DFT results

r²SCAN gives an orthorhombic Zn<sub>3</sub>AuCa(110) slab in Cmcm (film thickness 10.2 Å) a work function Φ of 3.70 eV. DFT-LDA predicts that cubic TlDy in Pm-3m has a net magnetization of 2.28 Bohr magnetons per atom. r2SCAN-L gives Pb<sub>In</sub> in hexagonal InAuTi<sub>4</sub>C<sub>2</sub> in P-6m2 (substitution level 1/4) (remark: doubtful: it includes the strain energy of another functional's geometry) an energy of substitution of 0.36 eV. PET-OMAD-S (machine-learned potential) gives an orthorhombic Zn<sub>2</sub>HgS<sub>3</sub>(110) slab in Cmc2<sub>1</sub> (film thickness 7.6 Å) a surface energy σ of 0.33 J/m2. LAK gives Cd<sub>In</sub> in tetragonal In<sub>2</sub>PdRh in P4/mmm (substitution level 1/16) (remark: doubtful: it includes the strain energy of another functional's geometry) an energy of substitution of 0.09 eV. HSE predicts that a rhombohedral palladium(0001) slab in R-3m (film thickness 20.4 Å) has a calculated E<sub>gap</sub> of 0.00 eV. Measurements on bulk Pd (Fm-3m) find a band gap of 0 eV (a metal, no gap). LAK predicts that tetragonal Ru<sub>2</sub>ZrSi<sub>2</sub> in I4/mmm has an electronic density of states near the Fermi level (within about 0.4 eV) of 0.381 states/eV per atom. PET-OMAD-S (machine-learned potential) gives Ca2Ir2Ga in Immm a Voigt–Reuss–Hill shear modulus of 39.78 GPa, a Young's modulus (Voigt–Reuss–Hill average) of 105.1 GPa, a Poisson's ratio from the Hill-averaged bulk and shear moduli of 0.321, a longitudinal sound speed in the polycrystalline material of 4.120 km/s, a polycrystalline shear wave velocity of 2.114 km/s and a Debye temperature Θ<sub>D</sub> from the average sound velocity of 260.0 K. GGA-PBEsol gives He<sub>i</sub> (q = 0) in orthorhombic IrUSi in Pnma (cell size N<sub>atoms</sub> = 24) an electronic density of states near the Fermi level (within about 0.4 eV) of 1.669 states/eV per atom, a spin polarisation near the Fermi level of 46.75 % and a total spin magnetic moment of the cell of 9.56 μ_B. GGA-PBEsol predicts that orthorhombic HgAu<sub>2</sub>GeS<sub>4</sub> in Pmn2<sub>1</sub> (remark: doubtful) has a directionally averaged hole effective mass (harmonic mean) of 1.029 m₀. GGA-PBEsol gives SrNiCu2 in R-3m a V/N of 18.6 Å³ per atom. r²SCAN predicts that monoclinic In<sub>2</sub>Cu<sub>6</sub>Y<sub>6</sub>Ge in C2/m has a formation enthalpy of -0.46 eV per atom. GGA-PBEsol predicts that a monoclinic FrAsSe<sub>3</sub>(100) slab in P2<sub>1</sub> (film thickness 14.8 Å) has a calculated E<sub>gap</sub> of 0.81 eV. r²SCAN gives monoclinic Zn<sub>3</sub>Hg<sub>2</sub>Se<sub>4</sub>Te in Cm a length of lattice vector a of 7.289 angstrom, a lattice parameter b of 4.215 angstrom, a c of 17.48 angstrom, a crystal density of 6.501 g cm⁻³, an avg. NN distance r<sub>NN</sub> of 2.539 angstrom and a mean nearest-neighbour (NN) distance of selenium for a coordination number of 4 of 2.581 angstrom. HSE gives Sb<sub>B</sub> in hexagonal magnesium boronitride (substitution level 1/6) (remark: doubtful: it includes the strain energy of another functional's geometry) an energy of substitution of 5.14 eV. WC gives a (110) slab of Al<sub>2</sub>MnCr (around 10 Å in thickness) a work function Φ of 4.42 eV. MS-PBEl predicts that a NiAs-type cobaltous sulfide(10-10) slab (film thickness 8.6 Å) has a work function Φ of 5.10 eV. When CoS (P63/mmc) is measured, the work function is 4.21 eV (powder, UPS). r²SCAN gives Pd substituting for Pt in Pt2Sn in I4/mmm (1 in 16) a length of lattice vector a of 3.960 angstrom, a c of 7.371 angstrom, an average bond length at the dopant site (8 nearest neighbors) of 2.755 angstrom and a relative change in volume per atom of -0.023 %. r²SCAN predicts that H<sub>i</sub> (q = 0) in tetragonal MnTi<sub>4</sub>Se<sub>8</sub> in I-4m2 (supercell size: 26 atoms, reference: pure elements) has a formation energy of 0.52 eV. AM05 predicts that Ir8NbSn15 in F-43m has an electronic density of states near the Fermi level (within about 0.4 eV) of 0.415 states/eV per atom. HSE predicts that an orthorhombic Cu<sub>2</sub>Pt<sub>3</sub>Fe(010) slab in Cmmm (film thickness 5.8 Å) has a work function Φ of 4.99 eV. HSE gives V<sub>Ca</sub> (q = 0) in cubic calcium pyroantimonate in Fd-3m (supercell size: 44 atoms, reference: pure elements) (remark: doubtful: it includes the strain energy of another functional's geometry) a formation energy of 8.65 eV. PBE0 gives monoclinic RuBaO<sub>4</sub> in P2<sub>1</sub>/c a calculated largest eigenvalue gap in the neighborhood of the Fermi level of 3.019 eV, a calculated HOMO-LUMO gap of 3.019 eV and a maximum site-projected spin moment of 0.945 μ_B. r²SCAN predicts that an orthorhombic CuAg<sub>5</sub>(010) slab in Amm2 (film thickness 5.6 Å) has an avg. NN distance r<sub>NN</sub> of 2.648 angstrom, a geometric slab thickness excluding atomic radii of 4.504 angstrom and a shortest interatomic distance d<sub>min</sub> of 2.435 angstrom. r²SCAN predicts that Mn<sub>Pt</sub> (q = 0) (site 1 of 4) in tetragonal Pt<sub>9</sub>MnSc<sub>2</sub> in P4/mmm (cell size N<sub>atoms</sub> = 24) has an average outward movement of the atoms coordinating the defect site of -0.018 angstrom and a maximum atomic displacement in the host lattice of 0.035 angstrom. HISS predicts that Te<sub>Ga</sub> (q = 0) (next to 1 In, 1 Se and 2 Te) in a sheet of Ga<sub>2</sub>In<sub>6</sub>TeSe<sub>7</sub> (cell size N<sub>atoms</sub> = 32) has a calculated largest eigenvalue gap in the neighborhood of the Fermi level of 1.476 eV, a calculated HOMO-LUMO gap of 1.476 eV, a total spin magnetic moment of the cell of 1 μ_B and a maximum site-projected spin moment of 0.380 μ_B. HSE12s predicts that V<sub>Si</sub> (q = 0) (site 5 of 5) in monoclinic Ge<sub>8</sub>Si<sub>5</sub>C<sub>3</sub> in Cm (cell size N<sub>atoms</sub> = 48) has an electronic density of states near the Fermi level (within about 0.4 eV) of 0.177 states/eV per atom. HSE gives a tetragonal CsClF(110) slab in I4/mmm (film thickness 6.0 Å) a calculated E<sub>gap</sub> of 4.98 eV. HSE gives a (001) slab of Ir<sub>2</sub>O<sub>2</sub>F<sub>3</sub> (thickness: approx. 11 Å, indexing: ordered cell, substitution: Br for outermost F) (remark: doubtful) a calculated E<sub>gap</sub> of 0.81 eV. BEEF-vdW predicts that tetragonal CoPd<sub>4</sub>Fe<sub>3</sub> in I4/mmm has an electronic density of states near the Fermi level (within about 0.4 eV) of 0.776 states/eV per atom, a spin polarisation near the Fermi level of -63.70 % and a maximum site-projected spin moment of 3.016 μ_B. GGA-PBEsol gives rhombohedral MnAl<sub>3</sub>Zn<sub>2</sub>S<sub>8</sub> in R-3m a calculated E<sub>gap</sub> of 0.00 eV. GGA-PBEsol predicts that a rhombohedral diindium trisulfide(10-10) slab in R-3c (film thickness 3.8 Å) has an electron affinity (EA) of 4.46 eV.